Calculated properties

| Compound | Symmetry | Case | Method | Result |
|---|---|---|---|---|
| Sc5Ge2.25Si0.75 | P63/mcm | random alloy | r2SCAN | atomic volume 20.0 Å^3/atom |
| cubic yttrium(III) oxide | Ia-3 | nearest-neighbor Hf_Y–Hf_Y pair | HSE06 | pairing energy (positive means attraction) for Hf_Y⁺¹ + Hf_Y⁺¹ → (Hf_Y-Hf_Y)⁺² -0.31 eV; pairing energy (positive means attraction) for Hf_Y⁰ + Hf_Y⁺¹ → (Hf_Y-Hf_Y)⁺¹ -0.03 eV; pairing energy (positive means attraction) for Hf_Y⁰ + Hf_Y⁰ → (Hf_Y-Hf_Y)⁰ 0.14 eV; pairing energy (positive means attraction) for Hf_Y⁻¹ + Hf_Y⁰ → (Hf_Y-Hf_Y)⁻¹ 0.26 eV |